Computed values

crystal & symmetry & system & theory & remark & highest Γ-point phonon frequency [cm⁻¹] \\
\hline
BaNaSeF & P4/nmm & using the NaBaTeF cell parameters & N12 & without LO-TO splitting & 250 \\
Bi2Li2O2SSe & P4mm & - & r2SCAN+D3(BJ) & without LO-TO splitting & 499 \\